Computed values

Task: estimate the PET-MAD-S 1.6 (machine-learned potential) result for the (110) surface of rocksalt hafnium monocarbide (Fm-3m, #225) (19.4 Å film).
Answer: specific surface energy 3.8 J m-2
Experimentally, HfC (phase not stated) has a mean surface energy of 1.825 J/m² (1773 K, multiphase equilibrium).

Q: What does PBEsol give for the (11-20) surface of CaSrF4 (R-3m, #166) (4.0 Å film)?
A: The EA is 1.2 eV.

Task: estimate the LDA result for a two-dimensional structure of manganese phosphorus trisulfide (C2/m, #12) (1 layer) (remark: not the ground state).
Answer: maximum spin magnetic moment on a single atom 4.113 μ_B

Task: estimate the r²SCAN+rVV10 result for a two-dimensional structure of Ga6Te3SeS2.
Answer: calculated band gap 1.5 eV

Q: What does PBE0@PBE give for 2H-aluminium phosphide?
A: The calculated minimum direct band gap is 3.808 eV.
Experiment gives AlP (zincblende, F-43m) a smallest direct gap of 3.63 eV (4 K, optical).

Task: estimate the PBEsol result for the (001) surface of yttrium tantalate (P2_1, #4) (10.6 Å film).
Answer: average distance from each atom to its closest neighbor 2.021 Å, slab thickness between the outermost nuclei 9.615 Å and minimum interatomic distance 1.958 Å

Task: estimate the GFN1-xTB (tight binding) result for Sn6Ge3PbSi2 (C2, #5).
Answer: bulk modulus B0 52 GPa

Task: estimate the r²SCAN+D3(BJ) result for the (11-20) surface of KO3Cl phase II (R3m, #160) (14.3 Å film).
Answer: ionization potential 6.7 eV